First-principles data

At the r2SCAN+rVV10 level, Hg2SiTe4 [I-4] shows a hole mass (in the ab plane) of 0.47 m_e and a hole mass (along c) of 0.50 m_e.
At the hybrid DFT (HSE06) level, CuNbO3 [R-3c] shows a theoretical band gap of 1.39 eV. In the lab, CuNbO3 (phase not stated) shows a band gap of 2.0 eV (approximate).